Computed values

When a Ga vacancy paired with a Ge substitutional on Ga in gallium nitride (charge +1, spin 3/2, about C1 symmetry, nucleus: Ga with 4 N at 1.93 to 1.94 Å, 1.93 Å from the atom with the most spin) is calculated with r2SCAN on HSE06 geometries (remark: the ground state is unsure; the isotropic part lacks core polarization; in a test radical the isotropic part was over 25% off the all-electron value), the isotropic ⁶⁹Ga hyperfine coupling a is -36.4 MHz and the axial ⁶⁹Ga hyperfine coupling b (A∥ = a + 2b) is -0.35 MHz.